Simulation summary

formula	space group	system	theory	result
InAl3P4	Amm2	in the unit cell of GaAl3P4	evGW@r2SCAN	calculated smallest direct gap 2.310 eV
RbLiPbF6	P312	in the unit cell of RbLiGeF6	MS2	calculated smallest direct gap 4.407 eV
Pb2CdHgSe4	P3m1	-	DFT-r2SCAN	calculated smallest direct gap 0.785 eV
Hg3Zn3Se4Te2	P3m1	under uniaxial strain of -4.5% in the [0001] direction	DFT-HSE06	calculated smallest direct gap 0.618 eV
CrRuP	Pnma	at 7.5 GPa	LDA (VWN)	calculated smallest direct gap 0.238 eV
BaSi4O9	C2	in the unit cell of PbSi4O9	DFT-HSE06	calculated smallest direct gap 6.509 eV; shear modulus (Hill average) 51.28 GPa; Young's modulus (Hill average) 139.7 GPa; Poisson's ratio (Hill average) 0.362; longitudinal speed of sound in a polycrystal 7.520 km/s; transverse speed of sound in a polycrystal 3.497 km/s
C6H8B2O4	P-1	-	HSE06+D3(BJ)	calculated smallest direct gap 4.250 eV
Cs2Cu2Cd2Se3S	Cm	+1.5% uniaxial strain along [100]	M06-SX	calculated smallest direct gap 3.428 eV
C6H22Br4N2Sn	P-1	-	r2SCAN+D3(BJ)	calculated smallest direct gap 4.481 eV
C5H4N2O3S2	P-1	-	r2SCAN0	calculated smallest direct gap 4.309 eV
CdI2-type NiO2	-	under uniaxial strain of -1.5% in the [0001] direction	HSE06+D3	calculated smallest direct gap 2.793 eV
Zn2GeTiP4	I-4	-	DFT-PBEsol	calculated smallest direct gap 0.646 eV
HfGeN2O	Cc	-0.5% biaxial strain in the (001) plane	GW (G₀W₀@r2SCAN)	calculated smallest direct gap 4.917 eV
C6H6BIO2	P-1	at 1.5 GPa	HSE06+D3	calculated smallest direct gap 4.196 eV
Al5P2AsSb2	Imm2	-	DFT-HSE06	calculated smallest direct gap 1.515 eV
Mg3GaN3	P63/mmc	-	r2SCANh	calculated smallest direct gap 1.063 eV